Relaxed structures from a DFT study of interstitial H in amorphous In-Si oxide (In:Si = 14:1)

They can include metastable forms and reference structures, such as a clean host or a free molecule. Learned potentials proposed many of the starting structures, and made any amorphous part.

A periodic cell (HIn56O92Si4, charge +1), relaxed in r2SCAN:
153
Lattice="12.5592 0 0 0 12.5592 0 0 0 12.5592" pbc="T T T"
In 2.6 6.674 0.027
O 7.613 1.591 0.145
O 4.837 1.093 0.208
In 11.353 6.464 0.312
In 9.194 0.149 0.412
In 8.532 4.172 0.402
In 5.337 8.947 0.614
O 7.485 9.118 0.608
O 5.986 6.923 0.724
O 10.157 8.18 0.721
O 3.289 8.454 0.839
O 6.444 3.868 0.929
In 1.387 3.986 1.404
O 9.691 5.646 1.365
In 8.234 7.276 1.439
O 9.471 10.833 1.383
O 12.275 2.387 1.504
O 0.159 11.431 1.479
O 6.916 12.113 1.548
O 2.411 1.939 1.65
In 1.917 9.825 1.57
In 11.267 9.85 1.595
O 3.19 5.503 1.679
O 0.196 5.898 1.844
In 4.732 12.034 1.759
In 5.498 5.388 2.018
O 2.737 11.669 2.186
O 0.264 8.56 2.35
In 0.834 0.656 2.424
In 7.298 1.706 2.362
O 8.871 3.309 2.371
O 9.345 0.795 2.488
In 7.588 10.32 2.478
O 5.393 9.996 2.558
In 10.736 2.413 2.939
O 7.491 5.822 2.972
Si 12.532 7.039 2.975
O 5.15 1.017 3.109
O 8.265 8.484 3.312
In 3.471 2.377 3.529
O 1.853 3.929 3.475
O 5.105 6.904 3.477
O 11.006 7.051 3.496
O 4.821 4.115 3.589
In 9.386 5.093 3.596
O 2.604 9.384 3.804
In 3.205 5.691 3.86
O 11.731 0.835 4.016
O 10.787 10.391 4.045
O 11.18 4.079 4.125
O 2.032 0.892 4.241
O 1.009 6.613 4.19
In 4.618 8.843 4.168
In 9.682 12.229 4.187
In 2.699 11.448 4.294
O 7.679 11.416 4.359
O 7.25 1.88 4.554
In 6.94 6.924 4.731
In 9.889 8.354 4.694
O 0.691 11.174 4.667
In 0.512 4.493 5.028
In 5.854 0.397 5.061
In 6.139 3.648 5.229
Si 11.96 10.405 5.208
O 9.003 6.563 5.31
O 3.457 7.337 5.324
O 8.413 4.088 5.436
In 1.644 8.285 5.407
O 4.423 11.327 5.352
O 4.44 2.217 5.489
O 6.192 8.722 5.553
O 12.199 8.85 5.619
In 0.492 0.699 5.786
O 2.705 4.753 5.854
O 9.569 0.515 6.037
O 0.94 2.732 6.152
O 5.961 5.574 6.244
In 7.342 10.338 6.208
O 9.284 9.497 6.308
In 8.532 2.229 6.452
O 11.669 11.252 6.586
In 9.735 5.211 6.817
O 12.01 5.175 6.826
In 3.035 2.91 6.949
In 3.932 6.064 6.917
O 6.365 12.155 6.972
O 2.289 9.551 7.12
O 1.891 12.23 7.231
O 6.639 2.903 7.279
In 4.107 11.767 7.426
O 10.163 3.161 7.522
O 1.721 7.161 7.564
In 10.482 0.158 7.885
O 12.273 1.113 7.899
In 12.302 3.246 7.888
O 10.206 6.994 8.039
In 0.623 10.587 7.967
O 3.867 1.212 8.05
O 4.14 7.761 8.142
In 12.313 6.805 8.212
Si 2.639 8.369 8.232
O 4.26 4.457 8.308
In 6.479 4.839 8.305
In 9.808 9.131 8.319
O 7.372 9.887 8.317
O 8.574 4.902 8.639
O 8.731 1.17 8.665
O 1.785 2.932 8.782
O 12.084 8.893 8.834
In 5.602 1.942 8.898
O 4.384 10.414 8.94
O 9.789 11.125 8.905
In 5.796 8.778 9.012
In 1.6 0.801 9.186
In 7.805 11.816 9.194
O 6.622 6.754 9.259
In 9.094 3.039 9.593
O 0.715 5.505 9.678
O 2.208 8.826 9.722
O 0.539 11.57 9.733
O 11.573 3.52 9.866
O 6.105 0.218 9.964
O 6.878 3.303 10.025
In 8.914 6.508 9.954
In 2.912 4.282 10.101
H 4.05 0.179 10.226
O 9.053 8.535 10.199
O 3.16 12.514 10.549
O 4.267 2.652 10.578
Si 12.055 4.924 10.583
O 10.904 6.09 10.704
In 0.348 8.958 10.853
In 3.48 10.29 10.859
O 5.167 8.594 11.007
O 3.859 5.896 11.094
In 5.862 6.52 11.235
O 0.933 1.242 11.378
O 8.227 11.488 11.357
O 9.673 3.138 11.593
O 7.892 5.847 11.686
In 0.064 11.84 11.804
In 11.706 2.412 11.935
In 5.928 2.743 11.866
In 9.201 9.653 11.917
O 11.404 10.055 11.886
O 10.918 0.507 11.971
O 1.669 10.301 12.001
In 6.367 12.28 11.978
In 2.909 1.717 12.108
O 2.242 3.75 12.057
O 0.652 7.306 12.058
O 12.262 4.504 12.152
O 4.808 10.903 12.434

A periodic cell (HIn56O92Si4, charge +1), relaxed in HSE06:
153
Lattice="12.5592 0 0 0 12.5592 0 0 0 12.5592" pbc="T T T"
In 2.608 6.69 0.035
O 4.834 1.073 0.207
O 7.603 1.571 0.2
In 11.354 6.441 0.313
In 9.192 0.123 0.428
In 8.525 4.181 0.399
In 5.345 8.955 0.603
O 7.496 9.104 0.604
O 5.956 6.94 0.733
O 10.17 8.161 0.697
O 6.433 3.964 0.811
O 3.29 8.471 0.83
In 1.405 3.985 1.403
O 9.69 5.631 1.376
In 8.243 7.261 1.416
O 9.49 10.808 1.381
O 12.274 2.4 1.506
In 1.925 9.84 1.544
O 0.179 11.431 1.48
In 11.286 9.832 1.559
O 6.924 12.08 1.557
O 2.409 1.932 1.653
O 3.175 5.51 1.681
O 0.194 5.905 1.835
In 4.753 12.02 1.771
In 5.497 5.387 2.007
O 2.765 11.649 2.188
O 0.287 8.569 2.319
In 0.825 0.671 2.424
In 7.336 1.629 2.412
O 8.854 3.28 2.364
O 9.369 0.769 2.508
O 5.405 9.975 2.549
In 7.605 10.292 2.485
In 10.738 2.407 2.935
O 7.486 5.818 2.96
Si 12.546 7.054 2.962
O 5.158 0.997 3.121
O 8.284 8.457 3.287
In 3.477 2.369 3.519
O 1.855 3.926 3.476
O 5.098 6.867 3.487
O 11.029 7.092 3.486
O 4.833 4.097 3.564
In 9.361 5.063 3.591
O 2.611 9.389 3.822
In 3.209 5.667 3.864
O 11.764 0.851 4.005
O 11.169 4.077 4.103
In 4.61 8.803 4.127
O 10.816 10.393 4.087
O 2.039 0.888 4.228
O 1.02 6.615 4.172
In 9.708 12.209 4.205
In 2.689 11.442 4.283
O 7.754 11.362 4.349
O 7.231 1.868 4.575
In 6.949 6.921 4.714
In 9.884 8.351 4.679
O 0.703 11.205 4.776
In 0.501 4.489 5.011
In 5.784 0.457 5.121
In 6.142 3.661 5.225
O 9.01 6.548 5.284
O 3.454 7.327 5.315
Si 11.97 10.393 5.258
O 8.399 4.088 5.43
In 1.657 8.278 5.408
O 4.372 11.405 5.389
O 4.434 2.251 5.478
O 6.196 8.728 5.487
O 12.231 8.837 5.625
In 0.519 0.725 5.786
O 2.728 4.755 5.856
O 9.618 0.57 6.012
O 0.952 2.752 6.159
O 5.962 5.575 6.244
In 7.334 10.328 6.195
O 9.255 9.439 6.314
In 8.537 2.242 6.45
O 11.64 11.187 6.65
In 9.72 5.228 6.819
O 12.009 5.171 6.802
In 3.938 6.075 6.914
O 6.379 12.142 6.948
In 3.044 2.928 6.965
O 2.272 9.564 7.126
O 6.647 2.915 7.279
O 1.881 12.263 7.303
O 10.144 3.203 7.524
In 4.079 11.78 7.453
O 1.723 7.173 7.564
In 10.473 0.154 7.866
O 12.244 1.136 7.859
In 12.291 3.264 7.878
O 3.932 1.238 8.013
O 10.222 6.99 8.037
In 0.628 10.595 7.997
O 4.134 7.783 8.123
In 12.316 6.807 8.186
Si 2.632 8.384 8.228
O 4.259 4.478 8.316
In 6.473 4.844 8.307
In 9.833 9.129 8.308
O 7.327 9.894 8.31
O 8.558 4.928 8.649
O 8.743 1.175 8.658
O 1.791 2.929 8.793
O 12.094 8.886 8.85
In 5.634 1.938 8.902
O 9.758 11.125 8.865
In 5.78 8.779 9.025
O 4.38 10.432 8.956
In 1.529 0.821 9.209
In 7.805 11.806 9.191
O 6.59 6.744 9.28
In 9.086 3.049 9.582
O 0.647 5.508 9.643
O 2.208 8.847 9.715
O 0.463 11.61 9.733
O 11.557 3.501 9.859
O 6.144 0.23 9.979
O 6.884 3.294 10.028
In 8.903 6.522 9.966
In 2.954 4.253 10.124
H 4 0.217 10.194
O 9.069 8.546 10.179
O 3.126 12.531 10.527
O 4.286 2.631 10.586
Si 12.02 4.914 10.57
O 10.86 6.057 10.737
In 0.354 8.942 10.858
In 3.481 10.308 10.858
O 5.164 8.594 11.009
O 3.855 5.89 11.112
In 5.857 6.52 11.256
O 0.919 1.242 11.398
O 8.232 11.479 11.37
O 9.65 3.142 11.585
O 7.905 5.915 11.716
In 0.05 11.841 11.808
In 11.69 2.415 11.945
In 5.942 2.708 11.868
In 9.201 9.636 11.914
O 11.415 10.048 11.885
O 10.919 0.514 12.026
O 0.662 7.291 12.044
O 1.667 10.308 11.979
In 6.374 12.268 11.986
In 2.908 1.705 12.114
O 2.256 3.726 12.063
O 12.266 4.49 12.13
O 4.814 10.905 12.43

A periodic cell (In56O92Si4), relaxed in r2SCAN:
152
Lattice="12.5592 0 0 0 12.5592 0 0 0 12.5592" pbc="T T T"
O 4.852 1.019 0.171
O 6.289 4.44 0.177
In 11.345 6.45 0.345
O 7.635 1.961 0.39
In 8.497 4.162 0.399
In 9.01 0.215 0.497
O 7.48 9.232 0.497
In 5.316 8.889 0.567
O 10.191 8.193 0.673
O 6.112 6.95 0.968
O 3.287 8.386 0.992
In 8.258 7.325 1.177
In 1.428 3.929 1.338
O 9.46 10.858 1.39
O 12.288 2.418 1.52
O 9.607 5.673 1.493
O 0.099 11.463 1.502
O 6.902 12.185 1.469
O 2.431 1.895 1.571
O 3.178 5.424 1.619
In 1.931 9.844 1.614
In 11.251 9.864 1.6
In 4.762 12.013 1.768
O 0.209 5.951 1.878
In 5.463 5.219 1.985
O 2.72 11.688 2.147
In 0.879 0.634 2.44
O 8.892 3.349 2.407
O 0.29 8.626 2.355
In 7.602 10.272 2.402
In 7.279 1.817 2.541
O 5.43 9.951 2.498
O 9.307 0.836 2.563
O 5.457 3.233 2.793
In 10.757 2.403 2.971
Si 12.557 7.115 2.984
O 8.184 8.245 3.177
In 3.55 2.315 3.385
O 1.912 3.931 3.443
O 7.191 5.272 3.453
O 4.929 6.61 3.515
O 11.049 7.137 3.526
O 4.712 0.468 3.582
In 9.369 5.085 3.625
In 2.996 5.797 3.805
O 2.719 9.493 3.832
O 11.796 0.797 3.963
In 4.64 8.701 4.014
O 10.92 10.338 4.007
O 11.218 4.101 4.109
O 1.055 6.733 4.194
In 9.758 12.181 4.175
O 2.049 0.945 4.281
O 7.966 11.131 4.25
In 2.981 11.594 4.288
In 9.802 8.382 4.603
O 7.132 1.762 4.66
O 0.866 11.168 4.707
In 6.962 6.887 4.76
In 6.372 3.792 4.969
In 0.515 4.481 5.028
Si 12.087 10.422 5.17
O 4.444 2.742 5.295
O 9.041 6.523 5.282
O 3.498 7.441 5.372
O 6.211 8.708 5.385
O 8.544 3.966 5.495
In 1.749 8.439 5.466
In 5.521 0.716 5.613
O 12.331 8.919 5.737
O 4.443 11.35 5.748
In 0.504 0.683 5.781
O 2.598 4.892 5.827
O 9.79 0.662 5.932
In 7.299 10.347 6.117
O 0.925 2.726 6.152
O 5.98 5.574 6.248
O 9.254 9.451 6.255
In 8.468 2.108 6.519
O 11.694 11.318 6.504
In 9.767 5.16 6.831
O 12.036 5.172 6.848
In 3.038 2.998 6.874
In 3.958 6.101 6.893
O 6.925 12.272 6.92
O 6.595 2.871 7.243
O 2.349 9.643 7.308
O 4.227 1.138 7.449
O 1.764 12.263 7.39
O 10.197 3.155 7.602
O 1.721 7.24 7.604
In 3.757 11.61 7.696
In 10.458 0.148 7.837
In 12.321 3.245 7.909
O 12.223 1.125 7.97
O 10.203 6.978 8.022
In 0.494 10.546 7.985
O 4.21 4.46 8.249
In 12.321 6.799 8.232
O 4.151 7.755 8.209
O 7.286 9.785 8.242
In 6.481 4.776 8.278
In 9.727 9.095 8.258
Si 2.658 8.374 8.35
O 8.759 1.171 8.634
O 8.583 4.906 8.635
O 1.863 2.857 8.726
O 9.725 11.097 8.809
In 5.527 1.919 8.885
O 12.045 8.858 8.856
In 7.727 11.816 8.981
In 5.835 8.656 9.176
O 4.481 10.388 9.161
In 1.343 0.782 9.306
O 6.619 6.594 9.365
In 9.094 3.035 9.561
O 0.806 5.504 9.701
O 2.225 8.822 9.841
O 0.389 11.434 9.813
O 6.158 0.246 9.911
O 11.722 3.498 9.932
In 8.957 6.517 9.93
O 6.907 3.246 9.987
In 2.914 4.281 10.073
O 9.034 8.563 10.164
O 3.035 0.084 10.363
O 4.287 2.642 10.498
Si 12.139 4.933 10.612
O 10.983 6.098 10.658
In 3.256 10.609 10.845
In 0.309 9.004 10.87
O 3.85 5.861 11.125
O 5.35 8.316 11.131
O 8.194 11.589 11.332
O 0.781 1.218 11.421
In 5.962 6.269 11.422
O 9.688 3.266 11.538
In 5.939 2.652 11.821
O 8.143 6.098 11.811
In 9.198 9.755 11.838
In 6.233 12.101 11.837
O 11.343 10.082 11.891
In 12.478 11.873 11.889
In 2.906 1.602 11.958
In 11.638 2.44 11.982
O 2.193 3.61 11.958
O 10.77 0.561 12.089
O 0.633 7.341 12.071
O 1.585 10.325 12.084
O 12.279 4.557 12.21
O 4.691 10.836 12.418
In 2.593 6.713 12.545

A periodic cell (In56O92Si4), relaxed in HSE06:
152
Lattice="12.5592 0 0 0 12.5592 0 0 0 12.5592" pbc="T T T"
O 4.864 1.006 0.156
O 6.299 4.432 0.19
In 11.344 6.448 0.35
O 7.631 1.952 0.421
In 8.503 4.172 0.393
In 9.005 0.199 0.526
O 7.496 9.221 0.497
In 5.326 8.887 0.556
O 10.199 8.192 0.664
O 6.112 6.945 0.97
O 3.29 8.398 0.958
In 8.263 7.329 1.173
In 1.448 3.911 1.331
O 9.472 10.85 1.413
O 12.293 2.421 1.525
O 9.587 5.681 1.501
O 0.112 11.475 1.488
O 6.907 12.152 1.457
O 2.434 1.885 1.572
O 3.153 5.425 1.61
In 1.944 9.851 1.584
In 11.263 9.87 1.576
In 4.782 12.006 1.76
O 0.193 5.977 1.873
In 5.464 5.219 1.99
O 2.747 11.67 2.131
O 0.304 8.651 2.325
In 0.871 0.64 2.434
O 8.908 3.354 2.401
In 7.608 10.257 2.402
O 5.441 9.927 2.484
O 9.302 0.843 2.588
In 7.297 1.859 2.556
O 5.444 3.24 2.796
In 10.768 2.4 2.97
Si 0.007 7.146 2.972
O 8.19 8.233 3.17
In 3.557 2.301 3.384
O 1.907 3.93 3.437
O 7.172 5.258 3.486
O 4.899 6.589 3.507
O 11.069 7.191 3.526
O 4.715 0.463 3.568
In 9.355 5.069 3.632
In 2.978 5.79 3.798
O 2.74 9.5 3.833
O 11.805 0.81 3.971
In 4.643 8.675 3.989
O 10.927 10.354 4.04
O 11.216 4.099 4.099
O 1.073 6.76 4.167
In 9.756 12.177 4.182
O 2.047 0.939 4.255
O 8.001 11.08 4.255
In 2.982 11.595 4.264
In 9.792 8.388 4.59
O 7.116 1.779 4.663
O 0.875 11.185 4.738
In 6.972 6.872 4.778
In 6.357 3.79 4.995
In 0.513 4.456 5.023
Si 12.097 10.43 5.19
O 4.436 2.728 5.3
O 9.052 6.513 5.268
O 6.217 8.696 5.349
O 3.499 7.445 5.371
O 8.541 3.974 5.511
In 1.767 8.457 5.45
In 5.517 0.712 5.609
O 12.362 8.93 5.738
O 4.404 11.394 5.748
In 0.528 0.688 5.778
O 2.602 4.892 5.818
O 9.767 0.659 5.933
In 7.311 10.313 6.119
O 0.941 2.723 6.162
O 5.97 5.572 6.256
O 9.237 9.386 6.277
In 8.479 2.128 6.522
O 11.701 11.307 6.531
In 9.766 5.168 6.842
O 12.042 5.157 6.833
In 3.046 3.01 6.887
In 3.944 6.11 6.889
O 6.91 12.238 6.892
O 6.606 2.879 7.261
O 2.333 9.65 7.299
O 1.763 12.281 7.415
O 4.245 1.151 7.469
O 10.19 3.176 7.613
O 1.728 7.246 7.605
In 3.749 11.631 7.691
In 10.458 0.154 7.826
In 12.316 3.252 7.913
O 12.212 1.14 7.955
O 10.234 6.961 8.037
In 0.506 10.555 8
O 4.2 4.475 8.247
In 12.34 6.795 8.207
O 4.141 7.767 8.201
O 7.237 9.787 8.244
In 6.475 4.779 8.284
Si 2.652 8.392 8.342
In 9.775 9.087 8.264
O 8.763 1.176 8.62
O 8.573 4.92 8.643
O 1.864 2.868 8.733
O 9.694 11.099 8.755
In 5.548 1.909 8.9
O 12.055 8.86 8.858
In 7.716 11.811 8.937
In 5.809 8.656 9.178
O 4.437 10.396 9.152
In 1.323 0.799 9.313
O 6.595 6.582 9.374
In 9.082 3.039 9.559
O 0.742 5.52 9.687
O 2.211 8.847 9.826
O 0.347 11.473 9.801
O 6.182 0.23 9.909
O 11.704 3.496 9.933
In 8.948 6.52 9.942
O 6.913 3.231 9.998
In 2.944 4.258 10.089
O 9.057 8.562 10.152
O 3.001 0.098 10.384
O 4.314 2.637 10.505
Si 12.107 4.93 10.618
O 10.933 6.068 10.723
In 3.251 10.633 10.846
In 0.312 8.996 10.874
O 3.846 5.853 11.139
O 5.375 8.308 11.131
O 0.762 1.223 11.423
In 5.958 6.269 11.428
O 8.211 11.581 11.357
O 9.673 3.253 11.537
In 5.952 2.647 11.838
O 8.127 6.101 11.811
In 9.199 9.747 11.834
In 6.253 12.088 11.834
O 11.345 10.083 11.883
In 12.463 11.881 11.879
In 2.912 1.592 11.961
In 11.63 2.439 11.987
O 2.215 3.587 11.959
O 10.769 0.569 12.143
O 0.638 7.334 12.056
O 1.578 10.331 12.063
O 12.29 4.542 12.207
O 4.706 10.832 12.398
In 2.589 6.715 12.547

A periodic cell (HIn56O92Si4, charge +1), relaxed in r2SCAN:
153
Lattice="12.5592 0 0 0 12.5592 0 0 0 12.5592" pbc="T T T"
O 4.843 1.056 0.194
In 11.315 6.426 0.344
In 9.113 0.207 0.43
O 7.616 1.864 0.364
In 8.464 4.11 0.438
O 6.274 4.364 0.362
O 7.49 9.235 0.479
O 10.187 8.18 0.639
In 5.341 8.955 0.605
O 6.087 7 0.84
O 3.293 8.477 0.868
In 8.258 7.322 1.149
O 9.497 10.837 1.338
In 1.379 4.012 1.38
O 12.268 2.408 1.499
O 9.564 5.649 1.49
O 0.169 11.442 1.487
O 6.967 12.131 1.458
O 2.412 1.93 1.629
O 3.12 5.531 1.642
In 11.28 9.84 1.578
In 1.927 9.868 1.573
In 4.774 12.053 1.797
O 0.161 5.92 1.862
In 5.444 5.385 1.999
O 2.767 11.69 2.211
O 0.308 8.595 2.328
In 0.844 0.672 2.43
O 8.832 3.277 2.418
In 7.635 10.277 2.406
O 9.386 0.772 2.519
In 7.341 1.549 2.544
O 5.432 10.031 2.536
In 10.742 2.427 2.952
Si 12.555 7.087 2.974
O 5.155 0.966 3.216
O 8.175 8.278 3.154
O 7.171 5.272 3.417
O 5.043 6.905 3.428
In 3.445 2.387 3.502
O 1.8 3.93 3.459
O 4.711 4.097 3.478
O 11.04 7.144 3.496
In 9.3 5.052 3.64
In 3.155 5.691 3.843
O 2.631 9.434 3.849
O 11.779 0.831 3.977
O 10.874 10.322 4.017
O 11.165 4.105 4.118
In 4.615 8.826 4.092
O 1.039 6.653 4.178
O 7.909 11.258 4.243
In 9.791 12.19 4.201
O 2.048 0.913 4.272
In 2.752 11.49 4.316
O 7.208 1.889 4.644
In 9.796 8.361 4.593
In 6.901 6.936 4.703
O 0.734 11.195 4.717
In 6.283 3.839 5.026
In 0.488 4.503 5.028
Si 12.009 10.38 5.216
O 8.981 6.557 5.268
O 3.49 7.347 5.335
In 5.636 0.674 5.396
In 1.695 8.292 5.447
O 6.197 8.766 5.447
O 4.422 2.423 5.452
O 8.513 4.047 5.53
O 4.409 11.459 5.523
O 12.296 8.871 5.726
In 0.456 0.706 5.791
O 2.637 4.79 5.858
O 9.726 0.64 5.974
In 7.339 10.371 6.119
O 0.903 2.732 6.159
O 9.269 9.478 6.236
O 5.952 5.612 6.264
In 8.499 2.193 6.517
O 11.632 11.257 6.56
In 9.74 5.219 6.837
O 12.008 5.188 6.847
In 3.015 2.925 6.946
In 3.922 6.056 6.917
O 6.716 12.236 6.937
O 6.601 2.926 7.244
O 2.355 9.622 7.22
O 1.773 12.24 7.319
In 3.818 11.616 7.542
O 10.169 3.182 7.624
O 1.706 7.223 7.556
O 4.004 1.139 7.819
In 10.444 0.163 7.878
O 12.223 1.125 7.935
In 12.294 3.256 7.906
O 10.188 7.011 8.025
In 0.528 10.549 7.979
In 12.303 6.816 8.227
O 4.146 7.747 8.167
O 7.32 9.815 8.249
O 4.225 4.445 8.306
In 6.471 4.833 8.285
Si 2.655 8.37 8.277
In 9.716 9.13 8.256
O 8.699 1.191 8.634
O 8.56 4.937 8.656
O 1.806 2.878 8.775
O 9.692 11.122 8.836
In 5.572 1.965 8.863
O 12.055 8.877 8.859
O 4.46 10.402 9.042
In 7.689 11.836 9.015
In 5.825 8.693 9.106
In 1.428 0.795 9.246
O 6.596 6.671 9.377
In 9.076 3.057 9.583
O 0.777 5.516 9.687
O 2.208 8.788 9.771
O 0.431 11.527 9.76
O 6.069 0.243 9.944
O 11.687 3.505 9.929
O 6.876 3.288 10.014
In 8.949 6.538 9.952
H 3.989 0.182 10.148
In 2.915 4.276 10.104
O 9.034 8.577 10.167
O 4.24 2.6 10.539
O 3.104 12.499 10.472
Si 12.116 4.942 10.602
O 10.957 6.103 10.664
In 0.32 8.966 10.865
In 3.454 10.248 10.892
O 3.863 5.876 11.131
O 5.135 8.514 11.068
O 8.223 11.612 11.304
O 0.894 1.221 11.397
In 5.912 6.344 11.382
O 9.669 3.216 11.57
In 5.914 2.679 11.836
O 8.069 6.053 11.792
In 9.225 9.77 11.829
In 0.016 11.855 11.842
In 11.678 2.436 11.948
O 11.39 10.083 11.88
In 6.303 12.177 11.905
O 10.867 0.539 12.018
O 2.195 3.693 12.02
O 1.646 10.311 12.011
In 2.895 1.688 12.085
O 0.625 7.316 12.065
O 12.257 4.549 12.194
O 4.751 10.901 12.456
In 2.583 6.73 12.555

A periodic cell (HIn56O92Si4, charge +1), relaxed in HSE06:
153
Lattice="12.5592 0 0 0 12.5592 0 0 0 12.5592" pbc="T T T"
In 2.583 6.735 0.01
O 4.846 1.05 0.19
In 9.134 0.176 0.443
O 7.619 1.784 0.353
In 8.475 4.108 0.441
In 11.312 6.417 0.35
O 6.324 4.279 0.47
O 7.496 9.214 0.481
O 10.187 8.168 0.624
In 5.346 8.961 0.591
O 6.061 6.988 0.825
O 3.297 8.491 0.844
In 8.25 7.314 1.139
O 9.511 10.812 1.344
In 1.39 4.008 1.382
O 12.27 2.412 1.501
O 9.538 5.651 1.491
In 11.296 9.829 1.55
In 1.94 9.881 1.545
O 0.187 11.446 1.479
O 6.963 12.104 1.484
O 2.409 1.923 1.633
O 3.106 5.538 1.647
In 4.789 12.043 1.794
O 0.154 5.934 1.854
In 5.448 5.379 2.006
O 2.794 11.667 2.211
O 0.332 8.609 2.294
In 0.836 0.681 2.425
O 8.848 3.257 2.403
In 7.641 10.255 2.408
O 9.392 0.758 2.53
In 7.354 1.533 2.537
O 5.437 10.007 2.522
In 10.749 2.417 2.948
Si 0.009 7.108 2.96
O 8.176 8.26 3.142
O 5.152 0.956 3.214
O 7.159 5.249 3.446
O 5.05 6.885 3.433
In 3.45 2.377 3.501
O 1.793 3.929 3.459
O 4.693 4.095 3.477
O 11.06 7.201 3.476
In 9.277 5.016 3.646
In 3.151 5.674 3.846
O 2.649 9.44 3.869
O 11.792 0.841 3.978
O 11.16 4.1 4.097
In 4.617 8.799 4.065
O 10.888 10.335 4.052
O 1.046 6.663 4.16
O 7.953 11.205 4.243
In 9.799 12.183 4.209
O 2.046 0.908 4.252
In 2.749 11.488 4.309
O 7.193 1.903 4.63
In 9.787 8.358 4.579
In 6.906 6.924 4.707
O 0.743 11.217 4.784
In 6.269 3.836 5.024
In 0.479 4.493 5.02
O 8.991 6.542 5.246
Si 12.017 10.379 5.247
O 3.485 7.332 5.32
In 5.632 0.686 5.398
In 1.706 8.292 5.439
O 6.2 8.762 5.412
O 4.415 2.424 5.453
O 8.512 4.045 5.545
O 4.372 11.516 5.544
O 12.321 8.868 5.722
In 0.477 0.725 5.788
O 2.643 4.79 5.863
O 9.726 0.656 5.963
In 7.346 10.351 6.114
O 0.912 2.742 6.17
O 9.248 9.416 6.25
O 5.943 5.601 6.263
In 8.499 2.201 6.519
O 11.619 11.219 6.602
In 9.732 5.226 6.846
O 12.004 5.181 6.827
In 3.918 6.065 6.913
O 6.745 12.231 6.896
In 3.024 2.941 6.959
O 2.327 9.637 7.218
O 6.607 2.926 7.264
O 1.765 12.271 7.357
O 10.157 3.208 7.64
O 1.708 7.236 7.555
In 3.794 11.657 7.55
O 4.031 1.166 7.828
In 10.439 0.165 7.859
O 12.205 1.143 7.91
In 12.283 3.269 7.906
O 10.208 7 8.037
In 0.532 10.563 8.002
O 4.133 7.769 8.143
In 12.31 6.82 8.196
O 7.284 9.832 8.243
O 4.22 4.468 8.315
In 6.465 4.837 8.279
Si 2.645 8.392 8.269
In 9.744 9.126 8.257
O 8.711 1.197 8.627
O 8.542 4.953 8.665
O 1.81 2.891 8.785
O 9.667 11.126 8.792
In 5.595 1.961 8.884
O 12.069 8.878 8.868
O 4.425 10.419 9.028
In 7.687 11.838 8.989
In 5.798 8.713 9.079
In 1.393 0.823 9.258
O 6.569 6.685 9.35
In 9.06 3.064 9.583
O 0.695 5.539 9.665
O 2.212 8.811 9.765
O 0.397 11.567 9.757
O 6.103 0.239 9.95
O 11.677 3.494 9.933
O 6.878 3.281 10.03
In 8.932 6.542 9.962
H 3.966 0.22 10.145
In 2.951 4.255 10.126
O 9.049 8.576 10.154
O 3.09 12.526 10.468
O 4.266 2.601 10.56
Si 12.077 4.939 10.605
O 10.893 6.064 10.73
In 0.332 8.951 10.868
In 3.456 10.285 10.883
O 5.156 8.528 11.049
O 3.864 5.872 11.153
In 5.891 6.416 11.349
O 8.239 11.591 11.328
O 0.895 1.225 11.41
O 9.657 3.211 11.569
O 8.015 6.056 11.779
In 9.226 9.75 11.828
In 0.012 11.856 11.836
In 5.931 2.677 11.857
O 11.402 10.075 11.877
In 6.335 12.195 11.917
In 11.675 2.438 11.952
O 2.217 3.685 12.031
O 1.649 10.319 11.99
O 10.883 0.544 12.054
In 2.9 1.687 12.096
O 0.634 7.305 12.054
O 12.267 4.537 12.187
O 4.778 10.905 12.434
